Relaxed structures from a DFT study of P at the Σ17 (410)[001] symmetric tilt grain boundary in fcc Cu

They can include metastable forms and reference structures, such as a clean host or a free molecule. Learned potentials proposed many of the starting structures, and made any amorphous part.

A bicrystal and its third vector (Cu161P), relaxed in r2SCAN:
162
Lattice="5.3635 -7.3714 0.0059 5.3635 7.3714 -0.0057 0.0003 -0.0188 23.9769" pbc="T T T"
Cu 3.586 -4.211 0.003
Cu 1.794 -2.365 0.008
Cu 5.369 -2.363 0.007
Cu 8.946 -2.363 0.007
Cu 3.582 -0.559 0.007
Cu 7.157 -0.56 0.007
Cu 5.366 3.161 -0.002
Cu 5.369 6.812 0.001
Cu 5.369 -5.789 1.159
Cu 3.582 1.583 1.153
Cu 7.157 1.581 1.156
Cu 1.794 -0.202 1.543
Cu 5.371 -0.203 1.543
Cu 8.944 -0.203 1.543
Cu 3.581 -2.039 1.865
Cu 7.157 -2.04 1.865
Cu 5.37 5.333 1.86
Cu 5.367 -3.655 2.205
Cu 3.583 3.716 2.199
Cu 7.157 3.712 2.208
Cu 1.794 2.013 2.738
Cu 5.37 2.01 2.743
Cu 8.944 2.01 2.743
Cu 5.367 -7.174 3.219
Cu 3.583 0.197 3.213
Cu 7.157 0.197 3.217
Cu 1.793 -1.547 3.634
Cu 5.369 -1.547 3.632
Cu 8.945 -1.547 3.632
Cu 3.58 -3.246 4.042
Cu 7.157 -3.248 4.039
Cu 5.371 4.125 4.037
Cu 3.581 2.408 4.445
Cu 5.369 -4.964 4.451
Cu 7.157 2.403 4.456
Cu 1.793 0.656 4.901
Cu 5.367 0.653 4.91
Cu 8.946 0.653 4.91
Cu 3.582 -1.095 5.374
Cu 7.156 -1.095 5.37
Cu 5.368 6.276 5.369
Cu 5.367 -2.825 5.797
Cu 3.582 4.546 5.791
Cu 7.156 4.55 5.807
Cu 3.583 -4.547 6.204
Cu 7.156 -4.545 6.201
Cu 5.366 2.824 6.198
Cu 5.372 -6.268 6.629
Cu 3.577 1.104 6.624
Cu 7.156 1.094 6.632
Cu 5.366 -0.655 7.094
Cu 8.946 -0.655 7.094
Cu 1.793 -0.64 7.082
Cu 7.156 -2.41 7.527
Cu 3.599 -2.409 7.558
Cu 5.349 4.962 7.552
Cu 5.374 -4.115 7.971
Cu 7.156 3.239 7.955
Cu 3.574 3.256 7.965
Cu 5.36 1.549 8.367
Cu 8.952 1.549 8.367
Cu 1.792 1.575 8.375
Cu 3.573 -0.199 8.778
Cu 7.156 -0.184 8.779
Cu 5.375 7.172 8.773
Cu 1.792 -2.014 9.206
Cu 5.372 -2.012 9.302
Cu 8.939 -2.012 9.302
Cu 3.581 -3.723 9.803
Cu 5.367 3.648 9.798
Cu 7.155 -3.682 9.87
Cu 3.576 2.04 10.146
Cu 7.156 2.046 10.139
Cu 5.372 -5.332 10.152
Cu 1.792 0.216 10.436
Cu 5.34 0.192 10.452
Cu 8.971 0.191 10.452
Cu 3.498 -1.596 10.847
P 7.155 -1.524 10.761
Cu 5.449 5.775 10.841
Cu 5.384 -6.835 12.001
Cu 5.277 -3.243 12.049
Cu 3.565 0.536 11.996
Cu 7.156 0.507 11.973
Cu 1.792 2.323 12.023
Cu 5.385 2.307 11.99
Cu 8.927 2.307 11.99
Cu 7.156 4.167 12.048
Cu 3.672 4.127 12.05
Cu 7.156 -1.672 13.01
Cu 3.571 -1.605 13.158
Cu 5.378 5.767 13.152
Cu 1.793 0.169 13.546
Cu 5.361 0.166 13.521
Cu 8.952 0.166 13.521
Cu 7.157 1.985 13.84
Cu 5.365 -5.361 13.861
Cu 3.584 2.011 13.856
Cu 3.574 -3.746 14.188
Cu 7.156 -3.749 14.207
Cu 5.376 3.625 14.183
Cu 5.389 -2.053 14.706
Cu 8.924 -2.053 14.706
Cu 1.793 -2.043 14.75
Cu 7.157 -0.266 15.162
Cu 3.588 -0.231 15.213
Cu 5.362 7.14 15.207
Cu 1.793 1.514 15.621
Cu 5.376 1.508 15.607
Cu 8.938 1.508 15.607
Cu 5.364 -4.159 16.034
Cu 3.586 3.213 16.029
Cu 7.157 3.211 16.014
Cu 3.591 -2.441 16.438
Cu 7.157 -2.447 16.444
Cu 5.359 4.931 16.432
Cu 1.793 -0.69 16.901
Cu 5.378 -0.697 16.889
Cu 8.935 -0.697 16.889
Cu 7.157 1.048 17.336
Cu 5.362 -6.314 17.36
Cu 3.588 1.057 17.354
Cu 3.576 -4.586 17.784
Cu 7.157 -4.586 17.787
Cu 5.375 2.785 17.778
Cu 5.37 -2.865 18.194
Cu 3.581 4.506 18.188
Cu 7.157 4.508 18.182
Cu 3.586 -1.137 18.614
Cu 7.157 -1.14 18.618
Cu 5.366 6.235 18.609
Cu 1.794 0.614 19.069
Cu 5.374 0.61 19.065
Cu 8.941 0.61 19.065
Cu 5.368 -5.007 19.535
Cu 3.584 2.365 19.529
Cu 7.158 2.359 19.523
Cu 3.582 -3.289 19.95
Cu 5.369 4.082 19.944
Cu 7.158 -3.291 19.952
Cu 1.794 -1.586 20.357
Cu 5.369 -1.589 20.36
Cu 8.946 -1.589 20.36
Cu 5.368 -7.217 20.768
Cu 3.584 0.155 20.763
Cu 7.158 0.154 20.764
Cu 1.794 1.969 21.235
Cu 5.372 1.966 21.232
Cu 8.944 1.966 21.232
Cu 5.368 -3.697 21.785
Cu 3.584 3.674 21.78
Cu 7.158 3.674 21.77
Cu 3.582 -2.081 22.128
Cu 7.158 -2.082 22.126
Cu 5.37 5.291 22.123
Cu 1.794 -0.242 22.447
Cu 5.371 -0.245 22.448
Cu 8.945 -0.244 22.448
Cu 5.369 -5.831 22.827
Cu 3.584 1.541 22.821
Cu 7.158 1.542 22.823
Cu 7.158 -4.23 23.975
